Simulation summary

OH* + * → H* + O* on Si-terminated TaSi2(10-12), with * a surface site by rev-vdW-DF2 (remark: not checked against measurements; the surface itself rearranges) -> reaction energy (each species adsorbed separately) -0.73 eV
HfBi2 (Pnnm), r2SCAN structure, axes c < a < b by LAK + Boltzmann transport with a constant relaxation time (remark: the same calculation in r2SCAN missed its lab check on Hall coefficients for a constant mean free path; without dispersion, so weakly bound layers or chains may lie too far apart; the mean Hall coefficient's sign depends on the scattering that is assumed; so anisotropic that a polycrystal's value can lie far from the mean) -> ordinary weak-field Hall coefficient at 295 K (negative if electron-like) (field along a) 8.19 ×10⁻¹⁰ m³/C, ordinary weak-field Hall coefficient at 295 K (negative if electron-like) (field along b) -7.24 ×10⁻¹⁰ m³/C, ordinary weak-field Hall coefficient at 295 K (negative if electron-like) (field along c) -12.3 ×10⁻¹⁰ m³/C, ordinary weak-field Hall coefficient at 295 K (negative if electron-like) (averaged over directions) -3.77 ×10⁻¹⁰ m³/C
AlHF(ads) on Ir(111) by RPBE//rev-vdW-DF2 (remark: the same calculation in rev-vdW-DF2 missed its lab check; a bond is so stretched that an adsorbate may be little more than its pieces) -> formation energy (against Al(s) and HF(g)) -3.42 eV
gaseous HfMe4, name: tetramethylhafnium by ωB97M-V//ωB97X-D3(BJ) (remark: not checked against measurements; the ion is at best metastable) -> adiabatic electron affinity -0.31 eV, anion vertical detachment energy 0.53 eV
Si dangling bond (backed by three O) with added H near the interface of nitrided SiO2 on Si0.75Ge0.25(110) strained to Si, z = 6.1 Å into amorphous SiO2, with z = 0 at interface 1 by r2SCAN (remark: one site in one model; shallow levels aren't counted; a lower structure may be missing) -> stable charge across the gap of Si0.75Ge0.25 0.00 e
a-SiO2 with a Si-CH3 coverage of 4.1 nm⁻², reaction Ru(tmm)(CO)3 → Ru(tmm)(CO)2* + CO (Ru(tmm)(CO)3 = tricarbonyl(trimethylenemethane)ruthenium), 10 Pa gas pressure, 1.45 nm² cell by transition-state theory on rev-vdW-DF2//r2SCAN+rVV10 (remark: not checked against measurements; may include the release of crowding strain; one patch of a glass that a learned potential made; the slab may have a lower form) -> Arrhenius activation energy of desorption of the gaseous product (250 °C) 0.12 eV, log10 of the rate constant of desorption of the gaseous product in s⁻¹ (250 °C) 12.4
wurtzite ZnO (P63mc), Cu on Zn's site next to interstitial H, charge +1, spin 1/2, about Cs symmetry, nucleus: O with 1 Cu at 1.84 Å and 3 Zn at 1.98 to 2.02 Å, 1.84 Å from the atom with the most spin, mean of 2 alike by HSE06 -> isotropic ¹⁷O hyperfine coupling a -14.9 MHz, axial ¹⁷O hyperfine coupling b (A∥ = a + 2b) -13.8 MHz, quadrupole coupling eQVzz/h of ¹⁷O -1.48 MHz, field-gradient asymmetry η 0.85, net spin on the atom (in its Voronoi cell) 0.076 electrons, net s spin on the atom (in its PAW sphere) 0.002 electrons
gas-phase ion-pair formation e⁻ + Ir(Me-amd)(cod) → Ir(cod)⁺ + Me-amd⁻ + e⁻, Me-amd: N,N'-dimethylacetamidinato, cod: 1,5-cyclooctadiene by ωB97M-V//ωB97X-D3(BJ) (remark: not checked against measurements) -> thermochemical threshold energy at 0 K 8.99 eV
activated complex of the gas-phase reaction in which SiH4 silylates CoCl2 to yield Co(SiH3)Cl and HCl, quartet path by ωB97X-D3(BJ) -> magnitude of the imaginary frequency 503 cm-1, Co-H distance (additional bond between the two reactants) 1.91 Å, Co-H Mayer bond order (additional bond between the two reactants) 0.16, total Hirshfeld charge on the first reactant's atoms -0.02 e, net spin population on the first reactant's atoms 2.86
2,2,6,6-tetramethyl-3,5-heptanedione (enol) adsorbed on bare Cu2O(111), coverage 0.81 per nm², reacted: split into C11H19O2 (on Cu) and H (on O), 1 O-H bond opened by rev-vdW-DF2//r2SCAN+rVV10 (remark: other products may be lower) -> reactive adsorption energy from the gas (negative if exothermic) -1.38 eV
InMe3 adsorbed on bare bixbyite Y2O3(111), molecular adsorption, coverage 0.52 nm⁻² by ωB97M-V//r2SCAN+rVV10 (remark: not checked against measurements) -> adsorption energy (negative if bound) -2.14 eV
amorphous mixed oxide of indium, gallium and zinc in the atomic proportions 2:2:1, Zn atom (bonded to 5 O at 1.97 to 2.24 Å), pristine structure from quench run 5 by r2SCAN with semicore states (remark: such values missed their lab check; a learned potential made the glass) -> quadrupole coupling C_Q of ⁶⁷Zn -14.1 MHz